Computed values

α-cristobalite SiO2(101) with a single-silanol density of 4.9 nm⁻², reaction O-Ge(OMe)3* + Se(SiMe3)2 → O-Ge(OMe)2(Se(SiMe3))* + SiMe3(OMe) (ligand swap with a co-reactant; following O-H* + Ge(OMe)4 → O-Ge(OMe)3* + MeOH; the grafted Ge is bonded to one O of the surface), simulation box cross-sectional area: 1.63 nm2 by r2SCAN+rVV10 => highest occupied level of the slab (after the step, with any gaseous product gone, relative to vacuum) -6.31 eV, lowest unoccupied level of the slab (after the step, with any gaseous product gone, relative to vacuum) -1.61 eV, change in the cell's outward dipole (after the step, with any gaseous product gone, from the surface before the step) 0.18 e Å